Compound, Case, Theory, Remark, Transition level above valence band of monoclinic HfO2 (+2/0) [eV], Transition level below conduction band of monoclinic HfO2 (+2/0) [eV], Transition level above valence band of amorphous SiO2 (+2/0) [eV], Transition level below conduction band of amorphous SiO2 (+2/0) [eV]
Ge on Hf's site near the interface of monoclinic HfO2(001) on amorphous SiO2, "0.5 Å into the monoclinic HfO2 from interface 2, at a site bonded to 7 O", HSE06, one site in one model; involves a charge at which the stack's own anions bond to each other; this method missed its lab check, 1.21, 4.47, 1.82, 5.65